Task: estimate the HSE06 ΔSCF on r²SCAN+rVV10 geometries result for an O atom (bonded to C, and to Ga of the surface) of intact adsorbed W(CO)6 on clean (10$\bar{1}$0) surface of GaN (coverage 1.01 per nm²) (remark: its lab check passed, but had no case like this; at best metastable, as a reacted form is lower).
Answer: core-level O 1s binding energy (from the vacuum level of the adsorbate-free surface, calibrated to one measured line) 536.83 eV

Task: estimate the r²SCAN+rVV10//rev-vdW-DF2 result for the reaction O2* → 2 O* on Ru(10-15) precovered with 2.2 tmm per nm² (1.35 nm² cell, tmm: trimethylenemethane) (remark: the same calculation in rev-vdW-DF2 missed its lab check on clean surfaces' barriers; counts from the reactant's rearranged layer; the search may have missed a lower arrangement of the layer; any barrier to entering the layer is left out; no saddle was found on the path).
Answer: energy of the proposed path's top relative to the gas-phase reactant -2.95 eV

Task: estimate the r²SCAN result for Nb on Zr's site next to Sc on Zr's site in monoclinic ZrO2 (space group P21/c) (charge 0) (remark: such values missed their lab check).
Answer: initial-state O 1s binding-energy shift from the perfect crystal (one atom 0.6 Å from the defect's centre) 0.60 eV, initial-state O 1s binding-energy shift from the perfect crystal (one atom 2.3 Å from the defect's centre) 0.31 eV, initial-state O 1s binding-energy shift from the perfect crystal (one atom 2.4 Å from the defect's centre) -0.22 eV, initial-state O 1s binding-energy shift from the perfect crystal (one atom 2.5 Å from the defect's centre) 0.42 eV, initial-state O 1s binding-energy shift from the perfect crystal (one atom 2.8 Å from the defect's centre) -0.28 eV and initial-state O 1s binding-energy shift from the perfect crystal (mean over 2 atoms 2.9 Å from the defect's centre) -0.15 eV

Q: What does optB88-vdW//rev-vdW-DF2 give for dissociation of adsorbed cyclo[CH$_{2}$CH$_{2}$CH$_{2}$CHCH] into adsorbed cyclo[CH$_{2}$CH$_{2}$CHCHCH] and adsorbed H on the Al-terminated D023 ZrAl$_{3}$(110) slab (remark: the same calculation in rev-vdW-DF2 missed its lab check)?
A: The activation barrier from the adsorbed reactant is 1.15 eV and the energy of the transition state relative to the gas-phase reactant is 0.09 eV.